HSE run on m-zirconium(IV) oxide, molybdenum interstitial, each chemical potential set to the energy per atom of the pure element (remark: a lower state may be missing; a hybrid suits this metal reservoir poorly; not checked against measurements) finished: formation energy (charge +1, Fermi level at VBM) = 1.00 eV, formation energy (charge 0, Fermi level at VBM) = 5.25 eV